Relaxed structures from a DFT study of interstitial C near the interface of nitrided SiO2 on 4H-SiC(11-20)

They can include metastable forms and reference structures, such as a clean host or a free molecule. Learned potentials proposed many of the starting structures, and made any amorphous part.

A periodic cell (C137H8N24O120Si214, charge +1, net moment 1 μB), relaxed in HSE06:
503
Lattice="10.6618 10.0772 0 -10.6618 10.0772 0 0.2082 1.0451 27.3764" pbc="T T T"
N -0.854 16.653 0.229
Si -0.803 14.955 0.492
Si 2.658 10.209 0.615
Si -7.928 10.372 0.613
C 2.763 12.162 0.577
C -7.897 12.284 0.585
Si 0.969 2.917 0.662
Si -0.703 5.399 0.701
Si -4.455 7.821 0.715
C -4.352 9.694 0.715
C 6.3 9.708 0.733
Si -2.641 10.475 0.732
Si 0.993 12.818 0.655
Si 4.597 5.308 0.807
Si 0.944 7.836 0.792
Si 6.182 7.838 0.755
Si 7.996 10.521 0.755
Si -4.388 12.942 0.811
Si 6.263 12.95 0.798
N 0.862 14.583 0.804
Si 4.587 15.367 0.786
Si 1.156 18.152 0.775
N -4.456 4.619 0.914
N 0.885 4.668 0.881
N -6.033 7.044 0.917
N -0.645 7.142 0.923
N 1.019 9.596 0.874
N -9.56 9.782 0.876
N -2.813 12.218 0.945
N 7.852 12.26 0.924
N -4.444 14.699 0.921
C -0.656 17.65 0.884
N 4.625 7.053 0.951
C -1.73 4.689 2.14
C -7.019 9.68 2.142
C -1.739 14.681 2.105
Si 0.095 0.316 2.206
C 0.045 2.18 2.157
Si -1.754 2.808 2.198
C 3.592 4.665 2.245
Si -3.502 5.299 2.212
Si 1.824 5.289 2.232
C -3.457 7.18 2.162
C 1.879 7.163 2.248
C 7.186 7.195 2.202
Si -6.995 7.764 2.214
Si -1.679 7.799 2.198
Si 3.645 7.759 2.247
C -1.697 9.697 2.167
C 3.625 9.657 2.157
C 8.946 9.822 2.222
Si -5.261 10.349 2.222
Si 0.083 10.288 2.198
Si 5.372 10.357 2.23
C 0.043 12.167 2.161
Si -1.762 12.792 2.225
Si 3.586 12.819 2.213
Si -7.062 12.856 2.229
C 3.559 14.724 2.211
Si 1.783 15.325 2.153
Si -3.495 15.363 2.216
C 1.856 17.238 2.201
C -5.307 12.234 2.267
C 5.35 12.239 2.263
Si -1.806 18.054 2.351
Si 0.922 2.78 3.745
Si -0.841 5.298 3.742
Si -4.362 7.804 3.74
C -9.718 9.705 3.745
C -4.37 9.693 3.744
Si -7.93 10.316 3.722
Si 2.718 10.299 3.729
C -7.967 12.213 3.736
C 2.693 12.2 3.735
Si 0.917 12.823 3.731
C 0.926 14.729 3.72
Si -0.843 15.352 3.695
C -0.829 17.272 3.732
C -4.391 4.682 3.766
C 0.937 4.664 3.77
Si 4.5 5.288 3.785
C -6.152 7.185 3.77
C -0.83 7.193 3.765
C 4.513 7.185 3.799
Si 0.959 7.796 3.777
Si 6.275 7.819 3.778
C 0.942 9.683 3.763
C 6.284 9.713 3.754
Si -2.589 10.314 3.753
Si 8.048 10.399 3.787
C -2.604 12.212 3.784
C 8.052 12.278 3.776
Si -4.388 12.849 3.784
Si 6.261 12.872 3.781
C -4.369 14.747 3.773
Si 4.477 15.361 3.761
Si 0.959 17.892 3.755
Si 0.061 0.257 5.296
C 0.047 2.148 5.284
Si -1.724 2.788 5.31
C 3.607 4.649 5.303
C -1.725 4.671 5.285
Si -3.504 5.296 5.299
Si 1.829 5.285 5.305
C -3.489 7.187 5.281
C 1.842 7.178 5.307
C 7.177 7.189 5.292
Si -7.044 7.808 5.295
Si -1.712 7.805 5.3
Si 3.615 7.807 5.317
C -7.047 9.696 5.269
C -1.713 9.691 5.29
C 3.612 9.696 5.28
C 8.944 9.707 5.288
Si -5.265 10.324 5.284
Si 0.061 10.32 5.298
Si 5.385 10.333 5.294
C -5.282 12.219 5.299
C 0.05 12.217 5.282
C 5.375 12.226 5.299
Si -7.062 12.838 5.289
Si -1.721 12.842 5.304
Si 3.594 12.837 5.284
C -1.721 14.738 5.254
C 3.594 14.727 5.286
Si -3.495 15.369 5.302
Si 1.821 15.359 5.272
C 1.837 17.258 5.276
Si -1.719 17.894 5.304
Si 0.939 2.767 6.827
C -4.393 4.66 6.828
C 0.94 4.654 6.832
Si -0.832 5.292 6.828
Si 4.498 5.285 6.837
C -6.16 7.181 6.825
C -0.825 7.183 6.83
C 4.507 7.181 6.841
Si -4.383 7.807 6.818
Si 0.949 7.805 6.835
Si 6.279 7.81 6.831
C -9.714 9.694 6.827
C -4.384 9.695 6.817
C 0.947 9.694 6.836
C 6.277 9.698 6.822
Si -7.939 10.326 6.82
Si -2.607 10.326 6.827
Si 2.719 10.326 6.827
Si 8.053 10.333 6.835
C -7.948 12.218 6.825
C -2.614 12.222 6.834
C 2.713 12.219 6.824
C 8.045 12.226 6.835
Si -4.391 12.845 6.832
Si 0.939 12.841 6.822
Si 6.266 12.85 6.833
C -4.385 14.735 6.83
C 0.94 14.731 6.809
Si -0.831 15.363 6.808
Si 4.492 15.362 6.825
C -0.823 17.259 6.814
Si 0.952 17.884 6.82
C -3.491 7.182 8.344
C 7.175 7.182 8.349
C -1.722 14.731 8.345
C 1.841 17.256 8.343
C 0.049 2.139 8.359
Si -1.726 2.766 8.374
C -1.725 4.654 8.359
C 3.606 4.654 8.364
Si -3.499 5.289 8.362
Si 1.831 5.285 8.366
C 1.842 7.179 8.358
Si -7.047 7.805 8.363
Si -1.716 7.804 8.361
Si 3.615 7.806 8.374
C -7.052 9.695 8.356
C -1.718 9.694 8.36
C 3.61 9.696 8.362
C 8.946 9.693 8.36
Si -5.275 10.327 8.352
Si 0.057 10.324 8.377
Si 5.385 10.329 8.357
C -5.283 12.22 8.355
C 0.05 12.217 8.356
C 5.377 12.222 8.356
Si -7.058 12.842 8.369
Si -1.725 12.841 8.37
Si 3.602 12.843 8.368
C 3.604 14.732 8.355
Si -3.496 15.366 8.362
Si 1.83 15.361 8.351
Si -1.714 17.882 8.357
Si 0.058 20.401 8.374
Si 0.932 2.758 9.902
C 0.937 4.647 9.894
C -4.39 4.656 9.892
Si -0.838 5.28 9.899
Si 4.5 5.286 9.896
C -6.15 7.182 9.895
C -0.82 7.175 9.885
C 4.514 7.182 9.903
Si -4.375 7.806 9.881
Si 0.956 7.799 9.892
Si 6.288 7.806 9.885
C -9.713 9.688 9.916
C -4.383 9.693 9.875
C 0.947 9.689 9.921
C 6.279 9.694 9.878
Si -7.938 10.321 9.905
Si -2.607 10.324 9.899
Si 2.722 10.321 9.91
Si 8.055 10.324 9.9
C -7.952 12.216 9.908
C -2.62 12.218 9.904
C 2.71 12.217 9.908
C 8.041 12.217 9.906
Si -4.396 12.845 9.889
Si 0.932 12.835 9.899
Si 6.265 12.846 9.889
C -4.388 14.733 9.892
C 0.938 14.725 9.883
Si -0.836 15.356 9.889
Si 4.498 15.363 9.891
C -0.818 17.252 9.878
Si 0.958 17.876 9.883
C 0.04 2.13 11.431
C -1.739 4.643 11.437
C 3.619 4.659 11.426
Si -3.511 5.289 11.431
Si 1.834 5.27 11.424
C -3.481 7.185 11.404
C 1.853 7.177 11.406
C 7.183 7.185 11.405
Si -7.029 7.801 11.441
Si -1.695 7.802 11.419
Si 3.633 7.801 11.446
C -7.049 9.698 11.444
C -1.72 9.694 11.434
C 3.613 9.698 11.448
C 8.942 9.694 11.432
Si -5.263 10.326 11.407
Si 5.399 10.327 11.41
C -5.282 12.227 11.413
C 0.041 12.208 11.429
C 5.38 12.228 11.414
C -1.738 14.72 11.428
C 3.619 14.736 11.422
Si 1.834 15.347 11.415
Si -3.51 15.366 11.43
C 1.854 17.254 11.398
Si -1.694 17.879 11.414
Si -1.743 2.749 11.457
Si 0.056 10.311 11.473
Si -7.07 12.844 11.45
Si -1.742 12.826 11.454
Si 3.592 12.845 11.451
Si 0.056 20.388 11.47
Si -0.818 5.285 12.947
C -0.769 7.171 12.943
C -4.366 9.693 12.94
C 6.296 9.693 12.942
Si -0.816 15.362 12.937
C -0.768 17.248 12.936
Si 0.889 2.72 12.998
C 0.93 4.624 12.962
Si 4.481 5.29 12.985
C -6.105 7.173 13.001
C 4.558 7.173 13.003
Si -4.339 7.798 12.961
Si 0.999 7.79 12.96
Si 6.323 7.798 12.962
Si -7.956 10.338 12.99
Si -2.589 10.299 13.001
Si 2.707 10.338 12.995
Si 8.073 10.299 13
C -7.997 12.222 13.023
C -2.643 12.204 13.025
C 2.664 12.222 13.026
C 8.018 12.204 13.028
Si -4.412 12.847 12.967
Si 0.889 12.797 12.996
Si 6.249 12.849 12.967
C -4.396 14.738 13.002
C 0.931 14.702 12.955
C 6.265 14.739 13.003
Si 4.48 15.367 12.983
Si 0.999 17.867 12.953
C 0.952 9.678 13.068
C 0.951 19.755 13.064
N 2.019 7.104 14.218
N -5.44 12.215 14.236
N 5.22 12.218 14.236
N 2.017 17.181 14.211
N -0.09 2.001 14.304
N 3.49 4.623 14.292
N -3.333 7.136 14.252
N -1.648 9.577 14.333
N 9.014 9.576 14.329
N -0.089 12.079 14.304
N 3.489 14.702 14.29
N -3.331 17.213 14.252
Si -3.419 5.381 14.449
Si 1.882 5.372 14.392
Si -1.723 7.815 14.419
Si -5.318 10.454 14.355
Si 5.345 10.457 14.358
Si 1.882 15.449 14.386
Si -3.415 15.458 14.446
Si -1.721 17.892 14.413
Si -1.669 2.766 14.52
C -1.663 4.668 14.529
Si -7.074 7.822 14.462
Si 3.591 7.821 14.465
C -7.015 9.687 14.462
C 3.65 9.686 14.467
Si -1.668 12.844 14.516
Si -7.019 12.95 14.45
Si 3.642 12.951 14.454
C -1.661 14.746 14.516
Si -0.062 10.329 14.555
Si -0.064 20.406 14.551
H -7.522 10.043 15.368
H 3.143 10.041 15.372
O -4.334 10.096 15.572
O 6.335 10.117 15.576
O 0.918 5.159 15.706
O -1.02 7.107 15.727
O 0.917 15.235 15.699
O -1.015 17.185 15.719
O -4.201 4.932 15.789
H 8.417 12.349 15.788
H -2.246 12.356 15.785
O -4.188 15.01 15.791
Si -0.681 5.501 15.898
O -6.498 7.321 15.893
O 4.176 7.313 15.89
Si -0.681 15.577 15.883
O -7.516 12.594 15.974
O 3.15 12.596 15.98
O 0.446 9.899 16.07
O 0.437 19.982 16.07
O 4.167 4.66 17.103
O 4.152 14.745 17.107
Si -4.284 9.983 17.152
Si 6.374 10.001 17.156
Si -4.917 15.111 17.21
Si 5.732 15.116 17.208
O -1.114 5.054 17.39
Si -6.043 7.579 17.419
Si 4.627 7.575 17.415
Si -7.315 13.38 17.393
Si 3.333 13.387 17.4
O -1.134 15.119 17.365
O -5.552 9.104 17.619
O 5.118 9.1 17.607
O -2.922 9.271 17.574
O 7.747 9.316 17.585
O -4.837 6.553 17.746
Si 0.529 9.947 17.706
Si 0.528 20.029 17.704
O 5.83 6.547 17.753
O -4.234 11.458 17.756
O 6.396 11.47 17.773
O 0.435 1.417 18.137
O 1.922 3.558 18.077
O 0.4 11.488 18.134
O 1.898 13.627 18.069
O -4.248 14.051 18.221
O 6.403 14.063 18.224
O -8.732 9.369 18.255
O 1.942 9.398 18.274
O 3.415 7.306 18.444
O -0.601 9.116 18.53
O -6.426 12.553 18.473
O 4.218 12.576 18.497
O 3.415 17.371 18.454
O -0.604 19.221 18.545
Si -4.821 12.617 18.684
Si 5.825 12.635 18.701
Si -0.813 15.074 18.943
Si 0.966 2.649 19.011
Si -0.782 4.999 18.968
Si -2.15 9.227 18.982
Si 8.511 9.271 18.997
Si 0.936 12.722 19.003
O 0.436 6.018 19.308
Si -7.948 8.449 19.333
Si 2.741 8.468 19.336
O 0.406 16.091 19.281
O -0.332 3.515 19.413
O -0.364 13.592 19.396
O -2.767 7.971 19.786
O -2.773 18.089 19.79
O -2.034 5.451 19.897
O -2.418 10.533 19.908
O 8.257 10.577 19.929
O -2.071 15.545 19.854
O -6.768 9.259 20.072
O 3.951 9.25 20.064
O -4.353 12.372 20.193
O 6.307 12.405 20.209
O 1.783 12.248 20.291
O -8.843 12.254 20.297
O 1.788 7.868 20.5
O 1.761 17.92 20.494
Si 0.657 6.752 20.735
Si 0.631 16.802 20.718
Si -2.253 16.903 20.735
Si -2.225 6.818 20.761
Si -3.479 11.22 20.919
Si 7.205 11.278 20.944
O -0.763 7.363 21.228
O -0.785 17.41 21.226
O -4.551 10.099 21.402
O 6.147 10.145 21.442
Si -6.129 9.736 21.464
Si 4.569 9.759 21.459
Si 2.356 11.895 21.741
O -6.942 11.069 21.845
O 3.742 11.093 21.791
Si -8.302 11.914 21.761
O 1.024 5.672 21.889
O 1.005 15.699 21.851
O -3.185 6.559 22.027
O -3.243 16.647 21.979
O -2.635 11.932 22.102
O 8.059 12.03 22.1
O -6.336 8.554 22.55
O 1.197 11.032 22.485
O -9.499 11.095 22.503
O 4.335 8.598 22.555
O -7.954 13.231 22.645
O 2.695 13.211 22.628
O -0.988 14.05 22.561
O -0.966 4.081 22.715
O -3.696 14.214 22.794
Si -2.375 13.274 22.966
O 7.027 14.257 23.019
Si 8.342 13.302 23.065
Si 0.15 15.102 23.089
Si 0.195 5.143 23.176
Si -3.906 15.777 23.184
Si -3.79 5.769 23.316
O 5.234 6.248 23.46
O -5.32 6.298 23.59
Si 4.926 7.824 23.831
Si -5.657 7.884 23.843
O -0.591 16.266 23.901
O -0.452 6.361 23.988
O -4.192 8.512 24.028
O 6.406 8.378 24.122
Si 1.037 10.829 24.078
Si -9.574 10.864 24.096
Si 2.357 3.412 24.2
O 1.252 4.566 24.241
Si 2.337 13.439 24.184
O 1.174 14.541 24.197
O -0.515 10.758 24.448
O -8.593 9.661 24.5
O -2.139 12.849 24.521
O 1.885 9.554 24.551
O 10.242 10.614 24.561
O 8.603 12.723 24.565
O -3.102 15.879 24.596
O -2.933 5.988 24.682
O 1.711 12.097 24.826
O -8.996 12.177 24.843
O 7.686 10.324 25.003
O -3.09 10.509 25.038
Si -1.528 6.659 25.131
O 3.987 8.178 25.121
O -1.736 8.258 25.091
O 3.593 13.841 25.102
O -7.03 13.85 25.11
Si -1.662 16.417 25.07
O -6.535 8.291 25.164
Si 7.465 8.758 25.247
Si -3.197 8.922 25.206
Si 8.944 11.296 25.219
Si -1.776 11.426 25.186
O -1.802 18.025 25.193
Si 2.846 9.134 25.776
Si -7.671 9.278 25.76
O -1.231 15.594 26.427
O -1.097 6.122 26.598
O -3.756 8.403 26.626
O 3.403 10.443 26.634
O -7.178 10.603 26.627
Si -6.587 14.123 26.631
Si 4.051 14.068 26.626
O 6.907 8.371 26.7
H 0.448 3.633 26.802
O 1.893 8.347 26.821
O -1.501 11.438 26.775
O 9.148 11.351 26.821
H 0.45 13.525 26.81
O 5.604 13.563 26.844
O 2.006 18.589 26.804
O 4.142 5.667 26.857
O -5.048 13.581 26.853
O 4.109 15.694 26.862
H -4.681 11.092 27.203
H 5.971 11.092 27.215

A periodic cell (C137H8N24O120Si214), relaxed in HSE06:
503
Lattice="10.6618 10.0772 0 -10.6618 10.0772 0 0.2082 1.0451 27.3764" pbc="T T T"
N -0.618 16.628 0.109
Si -0.81 15.023 0.473
Si 2.658 10.21 0.62
Si -7.914 10.386 0.616
C 2.761 12.156 0.582
C -7.888 12.298 0.593
Si 0.975 2.915 0.669
Si -0.7 5.396 0.706
Si -4.458 7.819 0.718
C -4.349 9.691 0.719
C 6.303 9.703 0.736
Si -2.641 10.477 0.739
Si 0.982 12.815 0.663
Si 1.08 18.172 0.746
Si 4.599 5.309 0.812
Si 0.944 7.835 0.798
Si 6.183 7.831 0.761
Si 8.006 10.509 0.763
Si -4.385 12.943 0.815
Si 6.265 12.944 0.801
N 0.853 14.551 0.822
Si 4.585 15.365 0.787
N -4.455 4.614 0.915
N 0.887 4.668 0.886
N -6.029 7.04 0.917
N -0.645 7.14 0.927
N 1.019 9.593 0.88
N -9.534 9.822 0.87
N 7.853 12.254 0.927
N -4.446 14.696 0.927
C -0.659 17.636 0.862
N 4.618 7.054 0.952
N -2.814 12.214 0.953
C -1.73 4.686 2.141
C -7.011 9.68 2.143
C -1.739 14.686 2.112
Si 1.769 15.332 2.133
Si 0.1 0.31 2.19
C 0.045 2.181 2.16
Si -1.753 2.802 2.199
Si -3.503 5.295 2.212
Si 1.826 5.288 2.236
C -3.456 7.176 2.163
C 7.172 7.186 2.208
Si -7.015 7.761 2.204
Si -1.681 7.796 2.2
C -1.697 9.691 2.171
C 3.626 9.654 2.16
C 8.954 9.803 2.219
Si -5.26 10.347 2.225
Si 0.08 10.286 2.204
Si 5.375 10.352 2.23
C 0.038 12.156 2.171
Si -1.759 12.806 2.226
Si 3.584 12.82 2.213
Si -7.058 12.859 2.232
C 3.556 14.723 2.209
Si -3.489 15.364 2.218
C 1.852 17.248 2.183
C 3.594 4.667 2.251
C 1.878 7.161 2.253
Si 3.646 7.756 2.251
C -5.305 12.233 2.272
C 5.349 12.235 2.265
Si -1.778 18 2.289
Si 0.922 2.776 3.744
Si -0.84 5.294 3.742
Si -4.367 7.801 3.738
C -9.717 9.702 3.741
C -4.367 9.691 3.748
Si -7.932 10.311 3.716
Si 2.719 10.298 3.729
C -7.965 12.212 3.738
C 2.692 12.198 3.737
Si 0.916 12.827 3.728
C 0.926 14.73 3.72
Si -0.844 15.358 3.689
C -0.833 17.269 3.745
Si 0.954 17.883 3.735
C -4.392 4.678 3.766
C 0.937 4.662 3.773
Si 4.503 5.288 3.788
C -6.154 7.184 3.765
C -0.83 7.19 3.768
C 4.512 7.184 3.806
Si 0.959 7.793 3.78
Si 6.281 7.813 3.772
C 0.944 9.679 3.768
C 6.287 9.709 3.755
Si -2.589 10.315 3.754
Si 8.06 10.383 3.773
C -2.603 12.21 3.786
C 8.053 12.27 3.777
Si -4.386 12.849 3.785
Si 6.263 12.866 3.78
C -4.371 14.744 3.778
Si 4.473 15.361 3.755
Si 0.062 0.251 5.287
C 0.048 2.145 5.285
Si -1.724 2.782 5.307
C 3.606 4.647 5.306
C -1.726 4.667 5.286
Si -3.504 5.293 5.296
Si 1.83 5.282 5.305
C -3.489 7.184 5.281
C 1.842 7.176 5.311
C 7.178 7.186 5.295
Si -7.047 7.805 5.288
Si -1.713 7.803 5.299
Si 3.615 7.806 5.317
C -7.046 9.695 5.269
C -1.712 9.689 5.293
C 3.613 9.694 5.282
C 8.946 9.703 5.289
Si -5.266 10.322 5.282
Si 0.062 10.32 5.298
Si 5.389 10.33 5.29
C -5.282 12.216 5.302
C 0.051 12.216 5.285
C 5.375 12.223 5.3
Si -7.061 12.835 5.288
Si -1.721 12.843 5.302
Si 3.594 12.836 5.281
C -1.72 14.736 5.259
C 3.594 14.726 5.286
Si -3.493 15.368 5.301
Si 1.818 15.359 5.264
C 1.835 17.257 5.272
Si -1.712 17.888 5.294
Si 0.939 2.763 6.825
C -4.393 4.658 6.828
C 0.94 4.651 6.834
Si -0.832 5.289 6.826
Si 4.499 5.283 6.836
C -6.161 7.18 6.824
C -0.825 7.181 6.832
C 4.507 7.179 6.844
Si -4.384 7.805 6.815
Si 0.949 7.803 6.835
Si 6.281 7.807 6.826
C -9.714 9.692 6.826
C -4.384 9.693 6.819
C 0.948 9.692 6.839
C 6.278 9.696 6.823
Si -7.939 10.323 6.816
Si -2.607 10.325 6.825
Si 2.72 10.325 6.825
Si 8.055 10.329 6.828
C -7.948 12.216 6.826
C -2.614 12.22 6.836
C 2.713 12.217 6.825
C 8.045 12.223 6.836
Si -4.391 12.844 6.831
Si 0.939 12.841 6.82
Si 6.267 12.847 6.83
C -4.386 14.733 6.833
C 0.94 14.73 6.81
Si -0.831 15.364 6.806
Si 4.491 15.361 6.82
C -0.824 17.258 6.82
Si 0.951 17.88 6.813
C -3.491 7.18 8.345
Si -5.275 10.325 8.35
C -1.722 14.73 8.348
Si 1.829 15.36 8.347
C 1.841 17.255 8.343
C 0.049 2.137 8.36
Si -1.726 2.763 8.371
C -1.725 4.652 8.36
C 3.606 4.652 8.366
Si -3.499 5.287 8.359
Si 1.831 5.283 8.365
C 1.842 7.177 8.36
C 7.175 7.18 8.351
Si -7.047 7.803 8.359
Si -1.716 7.803 8.359
Si 3.616 7.804 8.373
C -7.052 9.693 8.357
C -1.717 9.692 8.362
C 3.61 9.694 8.364
C 8.946 9.692 8.361
Si 0.057 10.323 8.376
Si 5.386 10.327 8.354
C -5.283 12.218 8.357
C 0.051 12.216 8.358
C 5.377 12.22 8.357
Si -7.058 12.84 8.367
Si -1.725 12.841 8.369
Si 3.602 12.842 8.365
C 3.604 14.73 8.355
Si -3.495 15.364 8.361
Si -1.713 17.88 8.354
Si 0.059 20.398 8.37
Si 0.931 2.756 9.9
C 0.937 4.645 9.895
C -4.39 4.655 9.892
Si -0.838 5.278 9.897
Si 4.5 5.285 9.895
C -6.15 7.181 9.895
C -0.82 7.173 9.886
C 4.514 7.181 9.904
Si -4.375 7.804 9.878
Si 0.957 7.798 9.891
Si 6.289 7.805 9.883
C -9.713 9.687 9.916
C -4.383 9.692 9.876
C 0.948 9.688 9.922
C 6.28 9.692 9.879
Si -7.938 10.319 9.902
Si -2.606 10.323 9.897
Si 2.723 10.32 9.908
Si 8.056 10.322 9.897
C -7.952 12.214 9.909
C -2.62 12.216 9.906
C 2.71 12.216 9.909
C 8.041 12.216 9.907
Si -4.396 12.844 9.887
Si 0.932 12.835 9.897
Si 6.265 12.844 9.887
C -4.388 14.732 9.893
C 0.939 14.724 9.883
Si -0.836 15.355 9.888
Si 4.498 15.362 9.887
C -0.818 17.251 9.88
Si 0.958 17.875 9.88
C 0.04 2.129 11.431
C -1.739 4.642 11.438
C 3.619 4.658 11.427
Si -3.511 5.288 11.428
Si 1.834 5.269 11.422
C -3.481 7.184 11.404
C 1.854 7.176 11.407
C 7.183 7.184 11.406
Si -7.029 7.8 11.438
Si -1.695 7.801 11.418
Si 3.633 7.8 11.444
C -7.049 9.697 11.445
C -1.72 9.693 11.435
C 3.613 9.698 11.449
C 8.942 9.693 11.433
Si -5.263 10.325 11.405
Si 5.399 10.326 11.407
C -5.282 12.226 11.414
C 0.041 12.207 11.43
C 5.38 12.227 11.414
Si -7.07 12.843 11.448
Si 3.592 12.844 11.448
C -1.737 14.719 11.43
C 3.619 14.736 11.422
Si 1.834 15.347 11.413
Si -3.509 15.365 11.428
C 1.854 17.253 11.398
Si -1.694 17.878 11.413
Si -1.743 2.747 11.455
Si 0.056 10.311 11.471
Si -1.742 12.825 11.453
Si 0.056 20.387 11.468
Si -0.818 5.284 12.945
C -0.769 7.171 12.943
C -4.366 9.693 12.94
C 6.297 9.693 12.942
Si -0.816 15.362 12.936
C -0.767 17.248 12.937
Si 0.888 2.72 12.996
C 0.929 4.624 12.963
Si 4.481 5.289 12.984
C -6.105 7.172 13.002
C 4.559 7.172 13.004
Si -4.339 7.797 12.959
Si 0.999 7.789 12.96
Si 6.324 7.797 12.961
Si -7.956 10.337 12.988
Si -2.589 10.299 13
Si 2.707 10.337 12.993
Si 8.073 10.299 12.999
C -7.998 12.221 13.024
C -2.643 12.204 13.027
C 2.664 12.222 13.026
C 8.018 12.203 13.028
Si -4.412 12.847 12.966
Si 0.889 12.797 12.995
Si 6.249 12.848 12.966
C -4.396 14.738 13.003
C 0.931 14.701 12.955
C 6.265 14.738 13.003
Si 4.48 15.367 12.981
Si 0.999 17.866 12.952
C 0.952 9.678 13.069
C 0.952 19.755 13.065
N 2.019 7.104 14.219
N -5.44 12.215 14.238
N 5.22 12.218 14.237
N 2.017 17.181 14.211
N -0.09 2.002 14.305
N 3.489 4.623 14.293
N -3.333 7.136 14.253
N -1.649 9.577 14.334
N 9.014 9.576 14.331
N -0.089 12.079 14.305
N 3.489 14.702 14.29
N -3.331 17.214 14.253
Si -3.419 5.381 14.447
Si 1.882 5.371 14.391
Si -1.723 7.814 14.417
Si -5.318 10.454 14.354
Si 5.345 10.457 14.356
Si -7.02 12.949 14.449
Si 1.882 15.449 14.384
Si -3.415 15.458 14.444
Si -1.721 17.892 14.412
Si -1.669 2.766 14.518
C -1.663 4.668 14.529
Si -7.074 7.822 14.461
Si 3.591 7.82 14.463
C -7.015 9.686 14.462
C 3.65 9.686 14.467
Si -1.668 12.844 14.515
Si 3.642 12.951 14.452
C -1.66 14.746 14.518
Si -0.062 10.329 14.553
Si -0.064 20.407 14.551
H -7.522 10.042 15.367
H 3.143 10.041 15.372
O -4.335 10.096 15.572
O 6.335 10.118 15.575
O 0.917 5.16 15.706
O -1.02 7.107 15.727
O 0.918 15.236 15.7
O -1.015 17.186 15.72
O -4.202 4.936 15.789
H -2.245 12.356 15.786
H 8.418 12.35 15.788
O -4.189 15.013 15.79
Si -0.681 5.501 15.896
O -6.5 7.323 15.895
O 4.175 7.315 15.891
Si -0.681 15.578 15.884
O -7.517 12.595 15.975
O 3.149 12.598 15.979
O 0.445 9.903 16.072
O 0.436 19.986 16.073
O 4.165 4.664 17.104
O 4.15 14.747 17.107
Si -4.286 9.986 17.151
Si 6.376 10.005 17.154
Si -4.918 15.114 17.208
Si 5.73 15.119 17.207
O -1.115 5.055 17.389
Si -6.046 7.581 17.419
Si 4.628 7.578 17.414
Si -7.316 13.383 17.393
Si 3.332 13.388 17.399
O -1.129 15.125 17.369
O -5.553 9.107 17.619
O 5.121 9.103 17.607
O -2.923 9.275 17.575
O 7.749 9.322 17.585
O -4.839 6.555 17.746
Si 0.528 9.951 17.707
Si 0.529 20.034 17.706
O 5.83 6.549 17.752
O -4.237 11.461 17.753
O 6.396 11.474 17.769
O 0.437 1.422 18.142
O 1.922 3.562 18.078
O 0.401 11.492 18.137
O 1.898 13.629 18.07
O -4.248 14.054 18.218
O 6.401 14.066 18.222
O -8.732 9.372 18.258
O 1.942 9.401 18.271
O 3.417 7.311 18.445
O -0.602 9.12 18.53
O -6.426 12.557 18.472
O 4.217 12.578 18.494
O 3.413 17.375 18.456
O -0.604 19.227 18.546
Si -4.821 12.62 18.683
Si 5.824 12.638 18.699
Si -0.81 15.08 18.948
Si 0.968 2.654 19.016
Si -0.781 5.005 18.966
Si -2.151 9.233 18.984
Si 8.511 9.275 18.999
Si 0.936 12.726 19.008
O 0.435 6.026 19.302
Si -7.948 8.453 19.338
Si 2.742 8.475 19.336
O 0.41 16.094 19.289
O -0.331 3.521 19.413
O -0.364 13.596 19.397
O -2.77 7.976 19.786
O -2.776 18.093 19.787
O -2.034 5.457 19.894
O -2.417 10.54 19.908
O 8.256 10.583 19.928
O -2.07 15.552 19.855
O -6.766 9.262 20.073
O 3.95 9.259 20.062
O -4.351 12.378 20.191
O 6.305 12.408 20.206
O -8.841 12.264 20.302
O 1.783 12.253 20.294
O 1.787 7.875 20.497
O 1.761 17.924 20.498
Si 0.656 6.759 20.731
Si 0.63 16.807 20.728
Si -2.255 16.909 20.738
Si -2.227 6.823 20.762
Si -3.477 11.229 20.922
Si 7.205 11.284 20.946
O -0.764 7.372 21.221
O -0.788 17.421 21.223
O -4.55 10.107 21.397
O 6.146 10.151 21.441
Si -6.127 9.741 21.466
Si 4.568 9.764 21.461
Si 2.355 11.9 21.747
O -6.94 11.076 21.839
O 3.743 11.101 21.788
Si -8.302 11.922 21.769
O 1.021 5.678 21.881
O 0.998 15.708 21.863
O -3.183 6.56 22.027
O -3.248 16.654 21.976
O -2.634 11.942 22.101
O 8.061 12.042 22.093
O -6.324 8.558 22.547
O 1.199 11.031 22.487
O -9.5 11.104 22.506
O 4.328 8.602 22.551
O 2.695 13.216 22.632
O -0.985 14.052 22.564
O -0.962 4.088 22.717
O -7.95 13.237 22.652
O -3.695 14.223 22.788
Si -2.375 13.283 22.971
O 7.033 14.264 23.024
Si 8.347 13.307 23.07
Si 0.144 15.11 23.105
Si 0.197 5.154 23.176
Si -3.905 15.786 23.19
Si -3.787 5.777 23.324
O 5.231 6.255 23.454
O -5.314 6.31 23.597
Si 4.922 7.829 23.831
Si -5.644 7.9 23.85
O -0.603 16.267 23.911
O -0.453 6.374 23.982
O -4.168 8.512 24.017
O 6.396 8.392 24.116
Si 1.034 10.832 24.082
Si -9.57 10.874 24.104
Si 2.358 3.426 24.208
O 1.266 4.593 24.236
Si 2.338 13.443 24.192
O 1.176 14.544 24.202
O -0.52 10.771 24.445
O -8.552 9.702 24.496
O -2.147 12.854 24.524
O 1.876 9.554 24.556
O 10.246 10.608 24.558
O 8.612 12.719 24.56
O -3.107 15.885 24.597
O -2.925 5.995 24.685
O 1.713 12.098 24.825
O -9.022 12.204 24.842
O 7.686 10.326 24.998
O -3.09 10.515 25.037
Si -1.521 6.667 25.137
O 3.977 8.179 25.115
O -1.726 8.266 25.099
O 3.596 13.838 25.105
O -7.029 13.856 25.116
Si -1.665 16.416 25.099
O -6.503 8.335 25.166
Si 7.458 8.759 25.248
Si -3.19 8.927 25.21
Si 8.948 11.289 25.222
Si -1.779 11.434 25.192
O -1.819 18.024 25.185
Si 2.84 9.135 25.781
Si -7.638 9.328 25.772
O -1.265 15.559 26.433
O -1.086 6.123 26.597
O -3.752 8.406 26.625
O 3.398 10.443 26.635
O -7.134 10.667 26.612
Si -6.583 14.129 26.64
Si 4.049 14.064 26.635
O 6.879 8.374 26.691
H 0.457 3.636 26.805
O 1.888 8.345 26.824
O -1.502 11.436 26.778
O 9.147 11.362 26.817
H 0.455 13.49 26.818
O 5.603 13.558 26.847
O 2.063 18.653 26.816
O 4.146 5.674 26.857
O -5.045 13.583 26.855
O 4.113 15.69 26.86
H -4.681 11.092 27.21
H 5.976 11.087 27.217
